[transition-state theory on CCSD(T)//PBE0-D3(BJ)] the gas-phase reaction Se(NEt2)2 → SeH(NEt2) + EtN=CHMe (remark: not checked against measurements): log10 k_uni (s⁻¹) in the high-pressure limit at 200 °C = -8.1, log10 k_uni (s⁻¹) in the high-pressure limit at 300 °C = -4.4, log10 k_uni (s⁻¹) in the high-pressure limit at 400 °C = -1.7
[LAK on r2SCAN geometries] amorphous ternary oxide containing gallium and zinc in a mole ratio of 1 to 5, O atom (bonded to 4 Zn; 3.03 Å from the defect) at an O vacancy (charge 0; the missing O was bonded to 2 Ga and 1 Zn; nearest metals Ga at 1.4 Å, Ga at 1.6 Å, Zn at 1.7 Å, Zn at 3.3 Å and Zn at 3.4 Å) (remark: such values missed their lab check; a learned potential made the glass): ¹⁷O quadrupole coupling constant (C_Q) = 2.01 MHz